Computed values

The (100) face of Ca-Zn-Ga-Al compound CaZn2GaAl in No. 119 (6.1 Å thick film) was studied in HSE06 hybrid DFT, where its work function equals 3.7 eV.
Within vdW-DF3-opt2, Li incorporated on the Pt sublattice (Li_{Pt}) in a sheet of PtTeSe4 (x_Li = 12.5%) is found to have a work function of 5.4 eV.
The (100) surface of LaFeIrSi2 in I-4m2 (10.2 Å film) was studied in r2SCAN meta-GGA (remark: doubtful), where its work function equals 3.8 eV.
Within r2SCAN meta-GGA, the (110) surface of YPtGa4 in Cmcm (4.1 Å film) is found to have a work function of 4.0 eV.